Calculated properties

* CsAsTeO₆ [P312, no. 149]: hybrid DFT (HSE06) net moment 0.00 μB/atom
* SrLaFeSnO₆ [Pc, no. 7]: hybrid DFT (HSE06) net moment 0.00 μB/atom
* Mg(BF₄)F [C2/c, no. 15]: r²SCAN+rVV10 net moment 0.00 μB/atom
* Sr2FeO4 [I4/mmm]: DFT (r2SCAN) (remark: the magnetic order is undecided) net moment 0.55 μB/atom
* Er₂PdGa₃ [Cm, no. 8]: DFT-PBEsol (remark: 4f moments left out) net moment 0.00 μB/atom
* Mg₈HgBe₇Te₁₆ [I4̄, no. 82]: HSEsol net moment 0.00 μB/atom
* cubic titanium(IV) carbide: DFT-PBEsol net moment 0.00 μB/atom
* U₂RhGa₃ [Cm, no. 8]: DFT (r2SCAN) net moment 0.92 μB/atom
* Sc₁₆MnCu₃₂Ga₁₅ [Im3̄m, no. 229]: DFT (r2SCAN) net moment 0.00 μB/atom
* KBi5Nb4O18 [Cm]: DFT (r2SCAN) net moment 0.00 μB/atom
* W₅Al [Cmmm, no. 65]: DFT (r2SCAN) net moment 0.00 μB/atom
* NiMnSc2O6 [P21/c]: r²SCAN+U+rVV10 (remark: the magnetic order is undecided) net moment 0.50 μB/atom